TlYbS2 in R-3m, neutral H interstitial (H_i), 28-atom cell / HSE06 / electronic density of states near the Fermi level (within about 0.4 eV): 0.262 states/eV per atom
Hf5ZrIr4Cu2 in C2/m / r2SCAN / electronic density of states near the Fermi level (within about 0.4 eV): 0.542 states/eV per atom / ΔH_mix relative to Zr3Ir2Cu (Cmmm) and Hf3Ir2Cu (Cmmm): -3.499 meV/atom
ScAgGa in P31m, Cu-on-Ag substitution (Cu_Ag) (next to 3 Ga and 6 Sc), 1 in 9 / HSE06 / electronic density of states near the Fermi level (within about 0.4 eV): 0.315 states/eV per atom
Ti5Se4 in I4/m, Hf-on-Ti substitution (Hf_Ti) (7-fold site), 1 in 15 / WC / electronic density of states near the Fermi level (within about 0.4 eV): 0.775 states/eV per atom
ZrCuSn in P63mc, neutral missing Cu atom (V_Cu), 36-atom cell / PBEsol / electronic density of states near the Fermi level (within about 0.4 eV): 0.405 states/eV per atom
ScHfPd4Si2 in Amm2, In-on-Si substitution (In_Si) (next to 6 Pd and 3 Sc), 1 in 8 / SOGGA / electronic density of states near the Fermi level (within about 0.4 eV): 0.454 states/eV per atom
Ti in P6/mmm / HSE06 / electronic density of states near the Fermi level (within about 0.4 eV): 0.631 states/eV per atom
Ti4Nb3 in P21/m, neutral Ti vacancy (site 2 of 4), 28-atom cell / HSE06 / electronic density of states near the Fermi level (within about 0.4 eV): 0.953 states/eV per atom
Zr4GaC3 in P63/mmc / HSE06 / electronic density of states near the Fermi level (within about 0.4 eV): 0.179 states/eV per atom
Sn3GeSi12 in Cm / r2SCAN / electronic density of states near the Fermi level (within about 0.4 eV): 0.098 states/eV per atom
HfZrAsP in R3m, neutral N interstitial, 28-atom cell / PBEsol / electronic density of states near the Fermi level (within about 0.4 eV): 0.227 states/eV per atom
LaSc2Zn in P4/mmm, neutral La-on-Sc antisite defect (La_Sc), 32-atom cell / HSE06 / electronic density of states near the Fermi level (within about 0.4 eV): 0.829 states/eV per atom
TiSi3TaC5 in P3m1, neutral C vacancy (site 1 of 5), 40-atom cell / HSE06 / electronic density of states near the Fermi level (within about 0.4 eV): 0.128 states/eV per atom
Ba3Mg4Zn4 in I-42m / r2SCAN / electronic density of states near the Fermi level (within about 0.4 eV): 0.786 states/eV per atom
La3Pt2In3 in P-62m, Ca-on-La substitution (Ca_La), 1 in 9 / HSE06 / electronic density of states near the Fermi level (within about 0.4 eV): 0.512 states/eV per atom
Ta8Cr15Mo in R-3m / r2SCAN / electronic density of states near the Fermi level (within about 0.4 eV): 0.959 states/eV per atom